Calculated properties

NH2/NH-terminated amorphous Si3N4 (4.3 NH2/nm², 4.3 NH/nm²), bis(ethylcyclopentadienyl)ruthenium adsorbed on a full inhibitor layer of (3-aminopropyl)triethoxysilane (bound by APTES → SiC9H22NO3* + H*; 1.7 per nm²), 1.16 nm² cell, gas at 10 Pa
functional: transition-state theory on r²SCAN+rVV10
remark: not checked against measurements; one patch of a glass that a learned potential made; the reference layer relaxed to a lower form; the slab has a lower form; with estimated vibrations
log10 θeq of the intact molecule at 250 °C, neglecting reactions: -6.4